First-principles data

- Al6 S2 Se1 Te3, 2D sheet: MACE-MPA-0 (machine-learned potential) (remark: doubtful: the cell and its end members may not have kept one structure) mixing energy relative to isostructural Al₂TeSe and Al₂TeS sheets -2.620 meV per atom
- ordered AlTe₀.₅Se₀.₃₇₅S₀.₁₂₅, 2D sheet: r²SCAN (remark: doubtful: the cell and its end members may not have kept one structure) mixing energy relative to isostructural Al₂TeSe and Al₂TeS sheets -0.679 meV per atom